DFT results

crystal; symmetry; case; lab value; theory; remark; result
ordered La2Sc2Se0.5S0.5; C2/m, #12; constrained to the La4Al4SeS lattice; -; rev-vdW-DF2; -; theoretical energy gap 0.0 eV
NiRuMo2; Cmmm, #65; -; -; OFR2; -; "electronic density of states near the Fermi level (within about 0.2 eV) 0.724 states/eV per atom; average Fermi velocity 4.313 10⁵ m/s; relative energy vs. the P4/mmm polymorph 52.47 meV/atom"
pyrite-type GeN2; Pa-3, #205; (001) plane strained biaxially by +1.5%, remaining dimensions unchanged; -; r2SCAN+D3(BJ); -; "lowest ω_opt(Γ) (< 0 if imaginary) 219.1 cm-1; one-third of the trace of the high-frequency dielectric tensor 6.900; static refractive index n(0) averaged over directions 2.627"
SnMgTe2; P3m1; -; -; DFT (LDA); -; ΔHf -0.4 eV atom⁻¹
Ni3CoSi8; Cmmm, #65; -; -; PET-OMat-S (machine-learned potential); -; ΔHf -0.4 eV atom⁻¹
PbTl2HgCl4; C2/m, #12; -1% (100) biaxial strain; -; DFT-r2SCAN; -; atomic volume 31 Å³/atom
NaRbAsH; P3m1, #156; -; -; DFT-PBEsol; -; "elastic stiffness c13 5.29 GPa; elastic stiffness c33 22.86 GPa; elastic stiffness c44 6.32 GPa; Poisson's ratio (Voigt–Reuss–Hill average) 0.250; vL (polycrystal) 3.111 km s⁻¹; polycrystalline transverse sound velocity 1.797 km s⁻¹"
AlIrTaLi; F-43m, #216; -; -; r2SCANh; -; theoretical energy gap 1.1 eV
AgPt3Pd; C2/c, #15; -; -; PET-OMat-S (machine-learned potential); -; atomic volume 16 Å³/atom
Au2HgSnTe4; I-42m; -; -; AM05; -; electronic density of states near the Fermi level (within about 0.2 eV) 0.148 states/eV per atom
Ga2PSb; R3m; -; -; DFT-PBEsol; -; atomic volume 24 Å³/atom
LuMoN3; Cmcm; -; -; DFT-PBEsol; without LO-TO splitting; ω_max(Γ) 915 cm-1
ordered Mg0.5Cd0.5S0.5Te0.5; Pmm2, #25; -; -; revPBE0; -; theoretical energy gap 2.7 eV
In4TlCl2Br3; C2/m, #12; -; -; optB88-vdW; doubtful; hole eff. mass (directional harmonic avg.) 0.359 m_e
Cu2Mo3; I4/mmm, #139; -; -; DFT-r2SCAN; -; "theoretical density 9.746 g/cc; average nearest-neighbour interatomic distance 2.620 Å; unit-cell edge length a 3.152 Å; lattice parameter c 14.24 Å; mean Mo-site bond distance (CN = 14) 2.836 Å"
InCuGeS4; I-4, #82; +3% (100) biaxial strain; -; DFT-HSE06; -; theoretical minimum direct band gap 2.171 eV
ZrAgAu; I4mm; -; -; PET-OMat-S (machine-learned potential); without LO-TO splitting; ω_max(Γ) 184 cm-1
SiSe2; I-42d; at 1.5 GPa; -; PET-OMAD-S (machine-learned potential); -; "lowest ω_opt(Γ) (< 0 if imaginary) 70.56 cm-1; lattice thermal conductivity at 300 K, averaged over x, y and z 3.829 W/mK; phonon thermal conductivity perpendicular to the c-axis at 300 K 3.313 W/mK; c-axis lattice thermal conductivity at 300 K 4.859 W/mK; average lattice thermal conductivity of the isotopically pure crystal at 300 K 3.963 W/mK"
ZnSiN2; R3m; -1% biaxial strain in the (10-10) plane; -; r2SCAN+D3(BJ); -; "strain energy 2.646 meV/atom; average in-plane stress (tensile positive) -4.013 GPa"
AlLaF6; R-3, #148; -; -; SevenNet-l3i5 (machine-learned potential); -; "polycrystalline shear modulus in the Voigt-Reuss-Hill approximation 13.21 GPa; polycrystalline Young's modulus (Hill) 28.23 GPa; elastic stiffness c11 29.12 GPa; elastic stiffness c12 -10.67 GPa; elastic stiffness c13 9.02 GPa; elastic stiffness c33 40.12 GPa"
Zn2AlFe9; P-3m1, #164; -; -; PBEsol+SOC; -; "electronic density of states near the Fermi level (within about 0.4 eV) 0.860 states/eV per atom; maximum local spin moment 2.421 μB; magnitude of the largest atomic orbital magnetic moment 0.059 μB"
ordered Si0.4375Ge0.5625; P3m1, #156; uniaxially strained by +1.6% along [0001]; -; DFT-r2SCAN; -; theoretical energy gap 0.3 eV
W3Ta2; R-3m, #166; -; -; EAM (force field); -; lowest ω_opt(Γ) (< 0 if imaginary) 129.7 cm-1
ZnCu2SiS2Se2; Fmm2, #42; under 4 GPa pressure; -; DFT-PBEsol; -; atomic volume 18 Å³/atom
Cr3Si; Fm-3m, #225; uniaxially strained by -0.8% along [001]; unstrained Cr3Si (A15, Pm-3n): band gap 0 eV (metallic, no gap); PBEsol+DMFT; -; theoretical energy gap 0.0 eV
Hg2ZnTe3; I-4m2, #119; -; -; DFT-HSE06; -; theoretical energy gap 0.5 eV
Ba4SSe3; P4/mmm; -; -; SCAN; -; hole eff. mass (directional harmonic avg.) 0.565 m_e
AuPdHf2; Fm-3m, #225; -; -; PET-OMat-S (machine-learned potential); -; "polycrystalline shear modulus in the Voigt-Reuss-Hill approximation 18.89 GPa; polycrystalline Young's modulus (Hill) 54.34 GPa; elastic stiffness c11 156.2 GPa; elastic stiffness c12 141.4 GPa; elastic stiffness c44 34.66 GPa; Poisson's ratio (Voigt–Reuss–Hill average) 0.438"
Co5Cu; P-62m, #189; -; -; DFT-r2SCAN; -; "electronic density of states near the Fermi level (within about 0.2 eV) 0.650 states/eV per atom; spin polarization around the Fermi energy -60.53 %; maximum local spin moment 1.851 μB"
TiV3C4; Pmm2; -; -; DFT-HSE06; -; lowest ω_opt(Γ) (< 0 if imaginary) 152.0 cm-1
MgLa2SiO6; I4/m; -; -; DFT-PBEsol; -; effective mass of electrons 0.57 m_e
GeBi2Se4; R3m; -; -; PET-OMAD-S (machine-learned potential); doubtful: it includes the strain energy of another functional's geometry; ΔHf -0.3 eV atom⁻¹